DFT results

Crystal & Symmetry & System & Method & Result \\
\hline
Ba$_3$NaSbO$_6$ & R$\bar{3}$c & - & r2SCAN meta-GGA & lattice constant a 10.28 Å; unit-cell parameter c 11.96 Å \\
AlLi$_5$S$_4$ & P2$_1$/m & Ge replacing Al (GeAl), 1 of 4 replaced & r2SCAN meta-GGA & lattice constant a 6.243 Å; unit-cell edge length b 7.832 Å; unit-cell parameter c 6.883 Å; average distance from the dopant site to its 4 nearest neighbors 2.382 Å; relative change in volume per atom 1.078 % \\